ordered Hf0.5Zr0.5O2 (Pc), pair made of scandium substituting for hafnium and hydrogen at an interstitial site, polar orthorhombic phase, Hf and Zr in alternate (001) planes, charge +1, spin 1/2, about C1 symmetry, nucleus: Hf with 7 O at 2.02 to 2.26 Å, 2.26 Å from the atom with the most spin by DD-PBE0 on HSE06 geometries (remark: the isotropic part lacks core polarization) -> Hf-177 isotropic HFCC -14.5 MHz, ¹⁷⁷Hf dipolar HFC A_dip (A∥ = A_iso + 2A_dip) -0.55 MHz
monoclinic HfO2 (P21/c), Nb on Hf's site next to Y on Hf's site, charge +1, spin 1/2, about C1 symmetry, nucleus: Hf with 7 O at 2.06 to 2.18 Å, 2.16 Å from the atom with the most spin by PBEsol on HSE06 geometries (remark: the isotropic part lacks core polarization) -> Hf-177 isotropic HFCC -12.0 MHz, ¹⁷⁷Hf dipolar HFC A_dip (A∥ = A_iso + 2A_dip) -0.29 MHz